Simulation summary

1. ordered Ta0.25Nb0.75P in Pmm2, #25, +1.2% equibiaxial strain in (010): MACE-MPA-0 (machine-learned potential) energy relative to the unstrained cell 4.989 meV/atom, mean in-plane stress, positive in tension 4.197 GPa
2. SnPbSi2Ge4 in I-4, -1% biaxial strain in the (001) plane: PET-OMat-S (machine-learned potential) energy relative to the unstrained cell 1.436 meV/atom, mean in-plane stress, positive in tension -0.900 GPa
3. Mg2ZnO3 in I4/mmm, -0.75% biaxial strain in the (001) plane: rigid-ion Morse (force field) energy relative to the unstrained cell 1.130 meV/atom, mean in-plane stress, positive in tension -2.624 GPa
4. C15 ZrV2 in Fd-3m, #227, +0.5% equibiaxial strain in (110): SevenNet-l3i5 (machine-learned potential) energy relative to the unstrained cell 0.025 meV/atom, mean in-plane stress, positive in tension 0.030 GPa
5. cubic boron arsenide, +0.5% equibiaxial strain in (001): SevenNet-l3i5 (machine-learned potential) energy relative to the unstrained cell 0.407 meV/atom, mean in-plane stress, positive in tension 0.931 GPa
6. Fe2CoNi in Pmmm, #47, ε = +1% along [010], all other strain components zero: LDA (remark: doubtful) energy relative to the unstrained cell 1.198 meV/atom, uniaxial stress, positive in tension 3.662 GPa
7. SnSi3CGe3 in Pmm2, #25, under biaxial strain of -3.6% in the (001) plane, other dimensions fixed: r²SCAN (remark: doubtful) energy relative to the unstrained cell 35.40 meV/atom
8. ordered HgSe0.5S0.5 in P-4m2, #115, under biaxial strain of -3.6% in the (100) plane, other dimensions fixed: PBE energy relative to the unstrained cell 26.36 meV/atom, mean in-plane stress, positive in tension -4.328 GPa
9. CuPt-ordered Ga0.5Al0.5As in R3m, #160, ε = +3% along [1-100], all other strain components zero: PBE energy relative to the unstrained cell 7.934 meV/atom, uniaxial stress, positive in tension 3.509 GPa
10. YScGaN3 in Imm2, +3% biaxial strain in the (001) plane, other dimensions held: MACE-MPA-0+D3(BJ) (machine-learned potential) energy relative to the unstrained cell 26.89 meV/atom, mean in-plane stress, positive in tension 11.49 GPa
11. Mg2ZnCl6 in C2/m, #12, -1% equibiaxial strain in (100): LDA energy relative to the unstrained cell 0.839 meV/atom, mean in-plane stress, positive in tension -0.674 GPa
12. GaB12C2 in R-3m, #166, ε = +2.4% along [0001], all other strain components zero: MACE-MPA-0 (machine-learned potential) energy relative to the unstrained cell 5.840 meV/atom, uniaxial stress, positive in tension 9.762 GPa